At the r2SCAN meta-GGA level, an O vacancy near the interface of HfO2 on Si(001) (1.0 Å into the amorphous HfO2 from interface 2, the lower (001) face of Si against HfO2, total charge 0, reaction: the O vacancy + H2 → 2 H on its cations) (remark: one path at one site in one model; the H2 is bound to the site; may include a change elsewhere in the stack; only H's modes are counted; not checked against measurements) shows a zero-point correction to the forward barrier (with hydrogen) of -0.095 eV, a zero-point correction to the forward barrier (with deuterium) of -0.067 eV, a zero-point correction to the reverse barrier (with hydrogen) of -0.069 eV, a zero-point correction to the reverse barrier (with deuterium) of -0.049 eV, a zero-point correction to the reaction energy (with hydrogen) of -0.027 eV and a zero-point correction to the reaction energy (with deuterium) of -0.019 eV.
According to rev-vdW-DF2, the reaction Mo((CH3)3CN)2(N(CH3)2)2* → Mo(CH3C(CH2)(CH3)N)((CH3)3CN)(N(CH3)2)2* + H* on Mo(110) precovered with 2.3 (CH3)3CN per nm² (supercell area of 1.75 nm²) has a zero-point correction to the forward barrier of -0.22 eV.
At the rev-vdW-DF2 level, the reaction Cu(dmap)2* → Cu(CH3N(CH3)CH2CH(CH2)O)(dmap)* + H* on Al-terminated θ-CuAl2(001) precovered with 1.6 dmap per nm² (1.83 nm² cell, dmap: 1-dimethylamino-2-propoxide) (remark: the surface itself rearranges; the layer rearranges into a higher form than its reference, and a lower one may exist) shows a zero-point correction to the forward barrier of -0.22 eV.